PBEsol predicts that Hf3Fe2CoPt6 [C2/m] (remark: doubtful: it relaxed to a cell whose proportions differ from the given one's by over 8%) has a bulk modulus of 233 GPa.
PBEsol gives ordered AuGaS1.5Se0.5 [C2] a heat of formation of -0.4 eV per atom.
PET-OMAD-S+D3(BJ) (machine-learned potential) predicts that ordered In0.2Ga0.8P0.2As0.8 [R3m] (remark: without LO-TO splitting) has a highest phonon wavenumber at q = 0 (without LO–TO splitting) of 360 cm-1.
SevenNet-l3i5 (machine-learned potential) predicts that Sn2OFBr [Cmme] has a heat of formation of -1.5 eV per atom.